GaIn6ScN8 (space group #156) / PBEsol / mean atomic volume: 14.8 A^3/atom
Na8SeS3 (space group #221) / PBEsol / mean atomic volume: 23.5 A^3/atom